Calculated properties

Mo4FeCoB4 in P4/m, +2% biaxial strain in the (110) plane, other dimensions held
functional: MACE-MPA-0 (machine-learned potential)
total energy per atom referenced to zero strain: 18.66 meV atom⁻¹
mean in-plane stress (negative in compression): 13.55 GPa

Ag3LuBa2O6 in P4/mmm, no. 123
functional: SevenNet-l3i5 (machine-learned potential)
remark: without LO-TO splitting
highest-frequency Γ mode without LO–TO splitting: 675 cm^-1

Ni4CoSi10 in Immm, no. 71
functional: DFT-PBEsol
a-axis length: 3.800 angstrom
length of lattice vector b: 5.340 angstrom
c-axis lattice parameter: 19.00 angstrom
density ρ: 4.951 g cm⁻³
average nearest-neighbour interatomic distance: 2.306 angstrom
min. Si–1NN distance: 2.294 angstrom

NiNbSi4 in F222, no. 22, pressure: 2 GPa
functional: optB88-vdW
N(E) within ~0.2 eV of E_F: 0.732 states/eV per atom

B2 lithium auride, sheared by +4.5% between the [001] and [110] axes
functional: DFT-PBE
remark: doubtful
mean Fermi velocity ⟨v_F⟩: 8.853 10⁵ m/s

Al6Zr10O in P-31m, no. 162, -3.6% equibiaxial strain in (11-20), other strain components zero
functional: PET-MAD-S 1.6 (machine-learned potential)
total energy per atom referenced to zero strain: 36.17 meV atom⁻¹
mean in-plane stress (negative in compression): -8.752 GPa

Si2GeSn in P3m1, no. 156
functional: DFT-r2SCAN
theoretical band gap: 0.0 eV

Al2Ga2InN5 in Cm, no. 8, +0.8% [001] uniaxial strain
functional: DFT-PBEsol
total energy per atom referenced to zero strain: 0.329 meV atom⁻¹
uniaxial tensile stress (negative in compression): 1.194 GPa

V3CN2 in R32, no. 155
functional: MACE-MPA-0 (machine-learned potential)
B_0: 329 GPa

PtRu in P-6m2, no. 187, (11-20) in-plane biaxial strain of +3%
functional: DFT-r2SCAN
N(E) within ~0.2 eV of E_F: 1.474 states/eV per atom
mean Fermi velocity ⟨v_F⟩: 3.506 10⁵ m/s
total energy per atom referenced to zero strain: 36.91 meV atom⁻¹
mean in-plane stress (negative in compression): 13.29 GPa

LuYCe2O6 in P3m1, no. 156
functional: SevenNet-l3i5 (machine-learned potential)
B_0: 119 GPa

In2AsSb in P3m1, no. 156, pressure: 3 GPa
functional: PET-OMAD-S (machine-learned potential)
V/N: 30 Å³/atom

Mg2PCl in P-6m2, no. 187
functional: DFT-PBEsol
ΔE_f: -0.9 eV/atom

Cr2HfAlN4 in P2/m
functional: DFT-r2SCAN
theoretical band gap: 0.0 eV

monoclinic aluminum niobate, -4.5% equibiaxial strain in (001), other strain components zero
functional: HSEsol
theoretical direct gap E_g,dir: 5.381 eV

Ti3NbSi2Ge2 in Pmmm, no. 47
functional: AM05
theoretical band gap: 0.0 eV